We ran LDA on BaSrZr2O6 [Pmm2] (-2.4% uniaxial strain along [001]) and found that its energy relative to the unstrained cell is 7.427 meV/atom and its uniaxial stress, positive in tension is -7.165 GPa.
We ran Stillinger-Weber (force field) on ordered Hg$_{0.5}$Zn$_{0.5}$S [P3m1, #156] ((0001) biaxial strain, ε = -2%) and found that its energy relative to the unstrained cell is 7.356 meV/atom and its mean in-plane stress, positive in tension is -2.548 GPa.
We ran CHGNet 0.3.0 (machine-learned potential) on β-Si3N4 [P63/m] (-3% uniaxial strain along [1-100]) and found that its energy relative to the unstrained cell is 6.676 meV/atom and its uniaxial stress, positive in tension is -6.579 GPa.
We ran MACE-MPA-0+D3(BJ) (machine-learned potential) on AgNO$_{3}$ (silver nitrate) [R3c, #161] (-2% uniaxial strain parallel to [0001]) (remark: doubtful: it relaxed to a cell whose proportions differ from the given one's by over 8%) and found that its energy relative to the unstrained cell is 0.545 meV/atom and its uniaxial stress, positive in tension is -0.647 GPa.
We ran r2SCAN on Sn$_{5}$Cu$_{6}$ [C2/c, #15] (under biaxial strain of +3% in the (001) plane, other dimensions fixed) (remark: doubtful) and found that its energy relative to the unstrained cell is 20.13 meV/atom.
We ran PBEsol on ordered In$_{0.125}$Al$_{0.875}$N [Cm, #8] (+0.8% uniaxial strain parallel to [100]) and found that its energy relative to the unstrained cell is 0.603 meV/atom and its uniaxial stress, positive in tension is 2.296 GPa.
We ran vdW-DF-cx on YAlO3 [R-3] (+1.5% biaxial strain in the (0001) plane, other dimensions held) (remark: doubtful: it includes the strain energy of another functional's geometry) and found that its energy relative to the unstrained cell is 0.143 meV/atom.
We ran r2SCAN on GaIn$_{2}$P$_{3}$ [I-4m2, #119] (under biaxial strain of -3% in the (001) plane, other dimensions fixed) and found that its energy relative to the unstrained cell is 23.75 meV/atom and its mean in-plane stress, positive in tension is -5.631 GPa.
When RuHfSr$_{2}$O$_{6}$ [P4/mmm, #123] ((100) biaxial strain, ε = -0.8%) is calculated with SevenNet-0 (machine-learned potential), the energy relative to the unstrained cell is 1.377 meV/atom and the mean in-plane stress, positive in tension is -2.064 GPa.
We ran PBE on ordered Ge$_{1.5}$Si$_{1.5}$N$_{4}$ [C2, #5] ((010) biaxial strain, ε = -1.2%) and found that its energy relative to the unstrained cell is 2.974 meV/atom and its mean in-plane stress, positive in tension is -3.652 GPa.
When BaSrTi2O6 [Pm] (+1.6% biaxial strain in the (100) plane) is calculated with rigid-ion Morse (force field) (remark: doubtful), the energy relative to the unstrained cell is 4.277 meV/atom and the mean in-plane stress, positive in tension is 3.349 GPa.
When Mn$_{5}$Si$_{3}$ [P6$_{3}$/mcm, #193] ((0001) biaxial strain, ε = -3%) is calculated with PET-OMat-S (machine-learned potential), the energy relative to the unstrained cell is 21.86 meV/atom and the mean in-plane stress, positive in tension is -11.34 GPa.